DFT results

Q: What does r2SCAN+rVV10 give for a shorted capacitor of tetragonal (P4mm) PbTiO3 (001) between O-ended IrO2(110) electrodes (11 cation planes thick, ending in TiO2, rutile IrO2 strained to fit the film, abrupt single-domain model, at the interface that the polarization points away from) (remark: not checked against measurements; an electrode reconstructed; the film reconstructed here)?
A: The areal density of contacts from the film's O to the electrode's Ir is 5.3 per nm², the shortest length of contacts from the film's O to the electrode's Ir is 1.97 Å, the mean length of contacts from the film's O to the electrode's Ir is 2.01 Å, the areal density of contacts from the film's Ti to the electrode's O is 4.0 per nm², the shortest length of contacts from the film's Ti to the electrode's O is 2.04 Å and the mean length of contacts from the film's Ti to the electrode's O is 2.09 Å.

Q: What does r2SCAN+rVV10 give for an Ir(001) top electrode / P4mm PbTiO3(001) / SrO-terminated SrRuO3(001) bottom electrode stack under short-circuit conditions (17 cation planes thick, ending in TiO2, cubic perovskite SrRuO3 and fcc Ir strained to fit the film, abrupt single-domain model, polarized away from the top interface, at the interface that the polarization points away from) (remark: not checked against measurements)?
A: The areal density of contacts from the film's O to the electrode's Ir is 13.3 per nm², the shortest length of contacts from the film's O to the electrode's Ir is 2.04 Å, the mean length of contacts from the film's O to the electrode's Ir is 2.04 Å, the areal density of contacts from the film's Ti to the electrode's Ir is 26.6 per nm², the shortest length of contacts from the film's Ti to the electrode's Ir is 2.99 Å and the mean length of contacts from the film's Ti to the electrode's Ir is 2.99 Å.